DFT results

1. LaMo11Ir4 (space group Immm), close pair: DFT-r2SCAN shortest La–La distance 2.691 Å